First-principles data

As measured, CrB2 (P6/mmm) has a work function of 3.2 eV (298 K). According to DFT-r2SCAN, the (11-23) surface of CrB2 (R-3m) has a work function of 3.80 eV. At the DFT-r2SCAN level, tetragonal Ba$_{3}$S$_{5}$Sn (I4/mcm) shows a magnetic moment of 0.00 μB/atom. At the r²SCAN+U level, tetragonal Cu$_{2}$MoO$_{6}$ (P4$_{2}$/mnm) shows a bulk modulus of 196 GPa. At the HSEsol level, cubic LiO$_{4}$Tc (F$\bar{4}$3m) shows a volume of 24.3 Å³/atom. At the DFT-r2SCAN level, orthorhombic Al$_{12}$Co$_{10}$Li$_{7}$Sr (Amm2) shows an elongation of the equilibrium shape of 1.01, a flatness of the equilibrium shape of 3.44, a share of the equilibrium shape on its main form of face of 63 %, a mean surface energy of the equilibrium shape of 0.77 J/m², a formation energy of a 5 nm particle of -0.211 eV per atom and a sphericity of the equilibrium shape of 0.70. According to DFT-r2SCAN, orthorhombic GeIrMgRhRuSi (Pnma) has a bulk modulus of 128 GPa. According to DFT-r2SCAN, the (01$\bar{1}$1) facet of trigonal Ni$_{23}$Y$_{6}$ (P3m1) has a surface energy of 1.89 J/m2. According to r²SCAN+rVV10, a neutral Te-site vacancy in rhombohedral BaCa$_{4}$Te$_{5}$ (R$\bar{3}$m) (under tellurium-rich conditions) has a formation energy of 4.62 eV. According to DFT-r2SCAN, Zr3Ga (Pmma) has a bulk modulus of 102 GPa. According to DFT-r2SCAN, BaAg2SiSe2S2 (C2) (elements: metals) has an energy of the cheapest swap of two unlike atoms of 1.09 eV. At the DFT-r2SCAN level, Ta5W17GeAs (I4mm) shows a magnetic moment of 0.00 μB/atom. According to DFT (LDA), orthorhombic C$_{6}$MoNb$_{5}$ (Cmcm) has a magnetic moment of 0.00 μB/atom. According to DFT-r2SCAN, rhombohedral C$_{2}$Ta$_{3}$ (R$\bar{3}$m) has a shear modulus of 178 GPa and a Young's modulus of 444 GPa. At the r²SCAN+U level, triclinic O$_{8}$Ti$_{4}$V (P1) shows a largest atomic moment of 1.87 μB, a magnetisation of 0.00 T and a lead of parallel spins over the best other order of -13 meV per magnetic atom. According to DFT-r2SCAN, Mg3Zr9O2 (P321) has a formation energy of -0.80 eV/atom. According to DFT-r2SCAN, the (011) facet of orthorhombic Al$_{16}$MoO$_{40}$Ti$_{7}$ (Pmm2) has a surface energy of 1.02 J/m2.